Calculations on a (101) slab of barium iron arsenide (~8 Å thick, outermost As replaced by P) with DFT (PBE) (remark: doubtful: the cells may be in different spin or electronic states, so their differences needn't come from the stated change) yield an electronic density of states near the Fermi level (within about 0.2 eV) of 0.618 states/eV per atom, a spin polarization near the Fermi level of 5.97 % and a highest spin magnetic moment among all atomic sites of 2.240 μ_B.

With WC, we obtain for LiNiZn2 (space group Fm-3m, no. 225) an electronic density of states near the Fermi level (within about 0.4 eV) of 0.373 states/eV per atom.